* amorphous InGaZnO4 (cooled at 270 K/ps), Ga atom (neighbours O at 1.80, 1.81, 1.87 and 1.88 Å; nearest metal Zn at 2.91 Å; 2.34 Å from the defect) at interstitial H (charge +1; as a hydroxyl; nearest metals Ga at 2.3 Å, Ga at 2.7 Å, Zn at 2.7 Å, In at 2.8 Å and Zn at 3.0 Å): HSE06 on r²SCAN geometries (remark: such values missed their lab check; a learned potential made the glass) quadrupole coupling C_Q of ⁷¹Ga -10.7 MHz, field-gradient asymmetry η 0.49